According to GGA-PBEsol, W (space group Im-3m) has an elastic stiffness coefficient c44 of 149.6 GPa. Experimentally, it has a C44 of 151.4 GPa (bcc, single crystal, 298 K).
At the DFT-LDA level, tetragonal lead hafnium titanium oxide (Pb2HfTiO6) (space group P4/mmm) shows a lattice parameter along the a axis of 4.004 Å, a lattice parameter c of 7.924 Å, a D_calc of 9.629 g/cm3 and an average distance from each atom to its closest neighbor of 2.121 Å.
At the rev-vdW-DF2 level, orthorhombic Ge2NI (space group Pmn21) shows an atomic volume of 21.6 Å³/atom.
At the GGA-PBE level, Cd2SSe (space group R-3m) (remark: doubtful: the average over energy may be far from the value at the Fermi level itself, and can even change the other way) shows a density of states N(E) averaged over approximately EF ± 0.2 eV of 0.112 states/eV per atom.